## freestanding (110)-oriented monoclinic Hf0.5Zr0.5O2 (P21/c) thin film with a thickness of 8 cation layers, Hf and Zr in alternate planes, with 5 H2O taken up on each face per 38 Å² cell
r2SCAN on r2SCAN+rVV10 geometries results
remark: not checked against measurements
E_form from bulk monoclinic P21/c and free molecular H2O at 0 K: -254.6 meV per cation
polymorph energy of the bulk from which the slab was cut, measured from the monoclinic (P21/c) bulk: 0.3 meV per cation

## free-standing HfO2 slab (parent phase: tetragonal P42/nmc, orientation: (101), cation layers: 5), indexed on a 3.6 × 3.6 × 5.2 Å cell, with 4 H2O taken up on each face per 45 Å² cell
one-shot HSE06 on r2SCAN+rVV10 orbitals and geometries results
remark: not checked against measurements; it may have no barrier to the lower form; only metastable
E_form from bulk monoclinic P21/c and free molecular H2O at 0 K: 75.4 meV per cation

## polar o-phase (Pca21) ZrO2 (110) film with 8 layers of metal ions and vacuum on both sides, polar axis c, with 5 H2O taken up on each face per 37 Å² cell
PBEsol on r2SCAN+rVV10 geometries results
remark: not checked against measurements
E_form from bulk monoclinic P21/c and free molecular H2O at 0 K: -238.2 meV per cation
polymorph energy of the bulk from which the slab was cut, measured from the monoclinic (P21/c) bulk: 52.3 meV per cation